DFT results

1. Zn on Hf's site near the interface of amorphous HfO2 on amorphous In3GaZn2O8, 0.9 Å into the amorphous HfO2 from interface 2, at a site bonded to 8 O: HSE06 (remark: one site in one model; a metastable level; this method missed its lab check; includes rebonding) unrelaxed trap level (-1 → -2, initial-state geometry) above the valence band top of amorphous In3GaZn2O8 2.66 eV, structural relaxation energy after vertical charging, q = -1 to q = -2 1.32 eV, unrelaxed trap level (-2 → -1, initial-state geometry) above the valence band top of amorphous In3GaZn2O8 0.36 eV, structural relaxation energy after vertical charging, q = -2 to q = -1 0.99 eV, mass-weighted distortion ΔQ (-1/-2) 5.9 amu^½ Å